Computed values

ordered Mg0.2Cd0.8Se0.4Te0.6 [Cm], V_Cd (q = 0) (next to 4 Te), 30-atom cell / AM05 (remark: doubtful) / total spin moment m_s of the cell 0.309 μ_B / largest atomic spin magnetic moment 0.040 μ_B